Simulation summary

orthorhombic WPSb [No. 36], (0 1 0) surface, 6.0 Å slab by PBEsol => EA 4.67 eV
rhombohedral ordered Mg0.5Zn0.5O [No. 166], neutral zinc monovacancy, 28-atom supercell by PBE => net μ_spin per cell 1.999 Bohr magnetons, largest local spin magnetic moment μ_spin 0.156 Bohr magnetons